* polar Pca2_1 Hf₀.₅Zr₀.₅O₂(001) slab between the (110) faces of two tungsten electrodes shorted together, 8 cation planes thick, ordered alloy, bcc W strained to fit the film, abrupt single-domain model, polarization counted from cubic fluorite, with 1/6 O removed for each outermost cation at its top interface, polarized toward the top interface, at the interface that the polarization points toward: r2SCAN+rVV10 (remark: not checked against measurements) interfacial separation (outermost film cations to first electrode plane) 2.51 angstrom, vertical buckling in the electrode's terminating layer at the interface 0.31 angstrom, area-normalized Bader charge of the adjacent half-electrode -1.02 e/nm², mean QTAIM charge of the outermost O atoms in the film -1.26 e, furthest extent of the film's oxygen beyond its last cation layer towards the electrode 0.85 angstrom
* polar Pca2_1 Hf₀.₅Zr₀.₅O₂(001) slab between the (110) faces of two molybdenum electrodes shorted together, 8 cation planes thick, ordered alloy, at +1% biaxial strain, bcc Mo strained to fit the film, abrupt single-domain model, polarization counted from cubic fluorite, at the interface that the polarization points away from: r2SCAN+rVV10 (remark: not checked against measurements) interfacial separation (outermost film cations to first electrode plane) 2.76 angstrom, vertical buckling in the electrode's terminating layer at the interface 0.27 angstrom, area-normalized Bader charge of the adjacent half-electrode 2.98 e/nm², mean QTAIM charge of the outermost O atoms in the film -1.24 e, furthest extent of the film's oxygen beyond its last cation layer towards the electrode 1.47 angstrom
* w-AlN(0001) parallel-plate capacitor (TiN(110) plates, shorted, V = 0), 8 cation planes thick, rock-salt TiN strained to fit the film, abrupt single-domain model, at the interface that the polarization points away from: r2SCAN+rVV10 (remark: not checked against measurements; the electrode is strained by up to 6.0%) interfacial separation (outermost film cations to first electrode plane) 2.63 angstrom, vertical buckling in the electrode's terminating layer at the interface 0.43 angstrom, area-normalized Bader charge of the adjacent half-electrode 4.09 e/nm², mean QTAIM charge of the outermost N atoms in the film -2.20 e, furthest extent of the film's nitrogen beyond its last cation layer towards the electrode 0.80 angstrom
* short-circuited WN(0001)/Al₀.₆₇Sc₀.₃₃N(0001)/WN(0001) capacitor with a wurtzite film and N-terminated electrodes, 8 cation planes thick, ordered alloy with zigzag chains of the rarer cation, NiAs-type WN strained to fit the film, abrupt single-domain model, at the interface that the polarization points away from: r2SCAN+rVV10 (remark: not checked against measurements; an electrode reconstructed) interfacial separation (outermost film cations to first electrode plane) 2.21 angstrom, vertical buckling in the electrode's terminating layer at the interface 0.15 angstrom, area-normalized Bader charge of the adjacent half-electrode -1.97 e/nm², mean QTAIM charge of the outermost N atoms in the film -1.58 e, furthest extent of the film's nitrogen beyond its last cation layer towards the electrode 0.75 angstrom
* MFM capacitor at V = 0 (film: Pca21 HfO₂ (001), both electrodes: VN (111) with N termination), 8 cation planes thick, rock-salt VN strained to fit the film, abrupt single-domain model, polarization counted from cubic fluorite, at the interface that the polarization points toward: r2SCAN+rVV10 (remark: not checked against measurements; an electrode reconstructed; the film reconstructed here) interfacial separation (outermost film cations to first electrode plane) 2.04 angstrom, vertical buckling in the electrode's terminating layer at the interface 0.34 angstrom, area-normalized Bader charge of the adjacent half-electrode -3.55 e/nm², mean QTAIM charge of the outermost O atoms in the film -1.24 e, furthest extent of the film's oxygen beyond its last cation layer towards the electrode 0.34 angstrom
* tetragonal P4mm BaTiO₃(001) slab between two TiN(001) contacts held at the same potential, 16 cation planes thick, ending in TiO2 below and BaO above, rock-salt TiN strained to fit the film, abrupt single-domain model, polarized away from the top interface, at the interface that the polarization points toward: r2SCAN+rVV10 (remark: not checked against measurements; the electrode is strained by up to 6.1%) interfacial separation (outermost film cations to first electrode plane) 2.10 angstrom, vertical buckling in the electrode's terminating layer at the interface 0.24 angstrom, area-normalized Bader charge of the adjacent half-electrode 2.25 e/nm², mean QTAIM charge of the outermost O atoms in the film -1.30 e, furthest extent of the film's oxygen beyond its last cation layer towards the electrode 0.04 angstrom
* P4mm BaTiO₃(001) ferroelectric capacitor with SrO-terminated SrRuO₃(001) top and bottom electrodes in short circuit, 17 cation planes thick, ending in TiO2, at -3% biaxial strain, cubic perovskite SrRuO3 strained to fit the film, abrupt single-domain model, at the interface that the polarization points toward: r2SCAN+rVV10 (remark: not checked against measurements) interfacial separation (outermost film cations to first electrode plane) 1.90 angstrom, vertical buckling in the electrode's terminating layer at the interface 0.16 angstrom, area-normalized Bader charge of the adjacent half-electrode 0.47 e/nm², mean QTAIM charge of the outermost O atoms in the film -1.30 e, furthest extent of the film's oxygen beyond its last cation layer towards the electrode -0.16 angstrom
* a shorted capacitor of polar (Pca21) Hf0.5Zr0.5O2 (111) between Ru(0001) electrodes, 6 cation planes thick, ordered alloy, hcp Ru strained to fit the film, abrupt single-domain model, polarization counted from cubic fluorite, at the interface that the polarization points toward: r2SCAN+rVV10 (remark: not checked against measurements) interfacial separation (outermost film cations to first electrode plane) 2.80 angstrom, vertical buckling in the electrode's terminating layer at the interface 0.16 angstrom, area-normalized Bader charge of the adjacent half-electrode -0.75 e/nm², mean QTAIM charge of the outermost O atoms in the film -1.27 e, furthest extent of the film's oxygen beyond its last cation layer towards the electrode 0.79 angstrom
* (001)-oriented polar orthorhombic Hf₀.₅Zr₀.₅O₂ film (space group Pca2_1) between two short-circuited TaN(110) electrodes, 8 cation planes thick, ordered alloy, rock-salt TaN strained to fit the film, abrupt single-domain model, polarization counted from cubic fluorite, at the interface that the polarization points away from: r2SCAN+rVV10 (remark: not checked against measurements; the film reconstructed here) interfacial separation (outermost film cations to first electrode plane) 2.49 angstrom, vertical buckling in the electrode's terminating layer at the interface 0.64 angstrom, area-normalized Bader charge of the adjacent half-electrode 2.21 e/nm², mean QTAIM charge of the outermost O atoms in the film -1.33 e, furthest extent of the film's oxygen beyond its last cation layer towards the electrode 1.31 angstrom
* a shorted capacitor of tetragonal (P4mm) PbTiO3 (001) between Pt(001) electrodes, 17 cation planes thick, ending in PbO, fcc Pt strained to fit the film, abrupt single-domain model, with Ca in place of all the outermost cations at its top interface, polarized toward the top interface, at the interface that the polarization points away from: r2SCAN+rVV10 (remark: not checked against measurements) interfacial separation (outermost film cations to first electrode plane) 2.56 angstrom, vertical buckling in the electrode's terminating layer at the interface 0.34 angstrom, area-normalized Bader charge of the adjacent half-electrode 0.46 e/nm², mean QTAIM charge of the outermost O atoms in the film -1.11 e, furthest extent of the film's oxygen beyond its last cation layer towards the electrode 0.35 angstrom
* P4mm PbTiO₃(001) ferroelectric capacitor with RuO₂-terminated SrRuO₃(001) top and bottom electrodes in short circuit, 21 cation planes thick, ending in PbO, cubic perovskite SrRuO3 strained to fit the film, abrupt single-domain model, at the interface that the polarization points away from: r2SCAN+rVV10 (remark: not checked against measurements) interfacial separation (outermost film cations to first electrode plane) 2.35 angstrom, vertical buckling in the electrode's terminating layer at the interface 0.12 angstrom, area-normalized Bader charge of the adjacent half-electrode 0.25 e/nm², mean QTAIM charge of the outermost O atoms in the film -1.08 e, furthest extent of the film's oxygen beyond its last cation layer towards the electrode 0.35 angstrom